Formula	Theory	Remark	Result
amorphous Hf48Al25La16Ti11 oxide	r²SCAN+rVV10	a learned potential made the glass	mean Born charge (Al) 2.95 e; mean Born charge (Hf) 4.85 e; mean Born charge (La) 4.23 e; mean Born charge (O) -2.37 e; mean Born charge (Ti) 4.58 e
amorphous Zn-Sn-O (cation ratio Zn:Sn = 79:21)	r²SCAN+rVV10	a learned potential made the glass	mean Born charge (O) -2.05 e; mean Born charge (Sn) 3.87 e; mean Born charge (Zn) 2.12 e
amorphous Ga–Si–Te (8 at.% Ga, 29 at.% Si and 63 at.% Te)	r²SCAN+rVV10	a learned potential made the glass	mean Born charge (Ga) 2.17 e; mean Born charge (Si) 1.63 e; mean Born charge (Te) -1.03 e
amorphous Ge–Te–Se–S (19 at.% Ge, 12 at.% Te, 47 at.% Se and 22 at.% S)	r²SCAN+rVV10	a learned potential made the glass	mean Born charge (Ge) 2.51 e; mean Born charge (S) -1.20 e; mean Born charge (Se) -0.62 e; mean Born charge (Te) 0.67 e
amorphous AlSiTiBaOx (Al:Si:Ti:Ba = 45:35:13:7)	r²SCAN+rVV10	a learned potential made the glass	mean Born charge (Al) 2.78 e; mean Born charge (Ba) 2.69 e; mean Born charge (O) -1.80 e; mean Born charge (Si) 3.24 e; mean Born charge (Ti) 3.91 e
amorphous Hf-Al-O-N (cation ratio Hf:Al = 51:49, N/(N+O) = 0.12)	r²SCAN+rVV10	a learned potential made the glass	mean Born charge (Al) 2.94 e; mean Born charge (Hf) 4.82 e; mean Born charge (N) -2.81 e; mean Born charge (O) -2.29 e
amorphous titanium zirconium oxide (Zr/(Ti+Zr) = 0.39)	r²SCAN+rVV10	a learned potential made the glass	mean Born charge (O) -2.62 e; mean Born charge (Ti) 5.10 e; mean Born charge (Zr) 5.50 e
amorphous In50Ga23Sn18Zn9 oxide	r²SCAN+rVV10	a learned potential made the glass	mean Born charge (Ga) 2.99 e; mean Born charge (In) 3.29 e; mean Born charge (O) -2.10 e; mean Born charge (Sn) 3.99 e; mean Born charge (Zn) 2.14 e
amorphous In-Zn-Sn-O (cation ratio In:Zn:Sn = 75:19:6)	r²SCAN+rVV10	a learned potential made the glass	mean Born charge (In) 3.26 e; mean Born charge (O) -2.15 e; mean Born charge (Sn) 3.94 e; mean Born charge (Zn) 2.14 e
amorphous SiMgLiOx (Si:Mg:Li = 50:40:10)	r²SCAN+rVV10	a learned potential made the glass	mean Born charge (Li) 1.06 e; mean Born charge (Mg) 2.01 e; mean Born charge (O) -1.68 e; mean Born charge (Si) 3.03 e
amorphous Zr-La-O-N (cation ratio Zr:La = 54:46, N/(N+O) = 0.11)	r²SCAN+rVV10	a learned potential made the glass	mean Born charge (La) 4.24 e; mean Born charge (N) -3.24 e; mean Born charge (O) -2.66 e; mean Born charge (Zr) 4.85 e
amorphous CaO-Al₂O₃-SiO₂ (30 mol% CaO and 10 mol% Al₂O₃, balance SiO₂)	r²SCAN+rVV10	a learned potential made the glass	mean Born charge (Al) 2.71 e; mean Born charge (Ca) 2.36 e; mean Born charge (O) -1.73 e; mean Born charge (Si) 3.10 e
amorphous SiLiBLaOx (Si:Li:B:La = 52:23:16:9)	r²SCAN+rVV10	a learned potential made the glass	mean Born charge (B) 2.23 e; mean Born charge (La) 3.86 e; mean Born charge (Li) 1.07 e; mean Born charge (O) -1.71 e; mean Born charge (Si) 3.21 e
amorphous B29N25H23Si23 at 1.845 g/cm³	r²SCAN+rVV10	a learned potential made the glass	mean Born charge (B) 1.60 e; mean Born charge (H) -0.42 e; mean Born charge (N) -2.29 e; mean Born charge (Si) 0.86 e
amorphous hafnium silicon oxide (Hf₀.₉₂Si₀.₀₈O₂)	r²SCAN+rVV10	a learned potential made the glass	mean Born charge (Hf) 4.96 e; mean Born charge (O) -2.42 e; mean Born charge (Si) 3.62 e
amorphous Hf-Zr-La-Al-O-N (cation ratio Hf:Zr:La:Al = 39:27:26:8, N/(N+O) = 0.42)	r²SCAN+rVV10	a learned potential made the glass	mean Born charge (Al) 2.79 e; mean Born charge (Hf) 4.58 e; mean Born charge (La) 4.26 e; mean Born charge (N) -3.23 e; mean Born charge (O) -2.68 e; mean Born charge (Zr) 4.79 e
amorphous Si-Al-O-N (cation ratio Si:Al = 82:18, N/(N+O) = 0.67)	r²SCAN+rVV10	a learned potential made the glass	mean Born charge (Al) 2.83 e; mean Born charge (N) -2.32 e; mean Born charge (O) -1.99 e; mean Born charge (Si) 3.25 e
amorphous SiSrLaOx (Si:Sr:La = 71:19:10)	r²SCAN+rVV10	a learned potential made the glass	mean Born charge (La) 3.82 e; mean Born charge (O) -1.76 e; mean Born charge (Si) 3.16 e; mean Born charge (Sr) 2.46 e
amorphous Ga40In32Zn28 oxide	r²SCAN+rVV10	a learned potential made the glass	mean Born charge (Ga) 2.91 e; mean Born charge (In) 3.22 e; mean Born charge (O) -2.05 e; mean Born charge (Zn) 2.14 e
amorphous Sb–Te–S (49 at.% Sb, 32 at.% Te and 19 at.% S)	r²SCAN+rVV10	a learned potential made the glass	mean Born charge (S) -2.79 e; mean Born charge (Sb) 2.73 e; mean Born charge (Te) -2.51 e
amorphous La37Sc24Ti23Zr16 oxide	r²SCAN+rVV10	a learned potential made the glass	mean Born charge (La) 4.24 e; mean Born charge (O) -2.53 e; mean Born charge (Sc) 3.78 e; mean Born charge (Ti) 4.44 e; mean Born charge (Zr) 5.03 e
amorphous LaAlSrOx (La:Al:Sr = 53:29:18)	r²SCAN+rVV10	a learned potential made the glass	mean Born charge (Al) 2.58 e; mean Born charge (La) 3.95 e; mean Born charge (O) -2.33 e; mean Born charge (Sr) 2.48 e
amorphous Ge–As–Te–Se (22 at.% Ge, 19 at.% As, 28 at.% Te and 31 at.% Se)	r²SCAN+rVV10	a learned potential made the glass	mean Born charge (As) 0.80 e; mean Born charge (Ge) 2.25 e; mean Born charge (Se) -1.55 e; mean Born charge (Te) -0.63 e
amorphous SiLaTiOx (Si:La:Ti = 56:36:8)	r²SCAN+rVV10	a learned potential made the glass	mean Born charge (La) 4.03 e; mean Born charge (O) -1.97 e; mean Born charge (Si) 3.27 e; mean Born charge (Ti) 3.95 e
amorphous Ga–Ge–Sb–Te (17 at.% Ga, 6 at.% Ge, 27 at.% Sb and 50 at.% Te)	r²SCAN+rVV10	a learned potential made the glass	mean Born charge (Ga) 2.43 e; mean Born charge (Ge) 1.82 e; mean Born charge (Sb) 1.70 e; mean Born charge (Te) -1.97 e
amorphous LaSiZrOx (La:Si:Zr = 59:30:11)	r²SCAN+rVV10	a learned potential made the glass	mean Born charge (La) 4.07 e; mean Born charge (O) -2.28 e; mean Born charge (Si) 3.21 e; mean Born charge (Zr) 4.59 e
amorphous silicon titanium germanium oxide (Ti/(Si+Ti+Ge) = 0.32, Ge/(Si+Ti+Ge) = 0.26)	r²SCAN+rVV10	a learned potential made the glass	mean Born charge (Ge) 3.56 e; mean Born charge (O) -1.89 e; mean Born charge (Si) 3.59 e; mean Born charge (Ti) 4.27 e
amorphous Al-Si-O-N (cation ratio Al:Si = 89:11, N/(N+O) = 0.5)	r²SCAN+rVV10	a learned potential made the glass	mean Born charge (Al) 2.70 e; mean Born charge (N) -2.34 e; mean Born charge (O) -2.04 e; mean Born charge (Si) 2.98 e
amorphous Hf-O-N (N/(N+O) = 0.39)	r²SCAN+rVV10	a learned potential made the glass	mean Born charge (Hf) 4.90 e; mean Born charge (N) -3.30 e; mean Born charge (O) -2.70 e
amorphous Si-Y-Al-O-N (cation ratio Si:Y:Al = 49:30:21, N/(N+O) = 0.18)	r²SCAN+rVV10	a learned potential made the glass	mean Born charge (Al) 2.73 e; mean Born charge (N) -2.26 e; mean Born charge (O) -1.96 e; mean Born charge (Si) 3.17 e; mean Born charge (Y) 3.67 e
amorphous hafnium magnesium lanthanum oxide (Mg/(Hf+Mg+La) = 0.1, La/(Hf+Mg+La) = 0.05)	r²SCAN+rVV10	a learned potential made the glass	mean Born charge (Hf) 4.94 e; mean Born charge (La) 4.32 e; mean Born charge (Mg) 2.19 e; mean Born charge (O) -2.47 e
amorphous Al-Ba-Si-O-N (cation ratio Al:Ba:Si = 62:20:18, N/(N+O) = 0.34)	r²SCAN+rVV10	a learned potential made the glass	mean Born charge (Al) 2.59 e; mean Born charge (Ba) 2.67 e; mean Born charge (N) -2.29 e; mean Born charge (O) -2.00 e; mean Born charge (Si) 2.97 e